Within rev-vdW-DF2, CH<sub>3</sub>OH* on Ru(0001) at an acac precoverage of 2.5 nm⁻² (1.59 nm² cell, acac: acetylacetonate) is found to have a nearest-neighbour O_ads–Ru_surf distance of 2.24 angstrom, a max. C-H bond length (adsorbate) of 1.11 angstrom, an intra-adsorbate C–O bond length of 1.43 angstrom and an intra-adsorbate O–H bond length of 1.00 angstrom.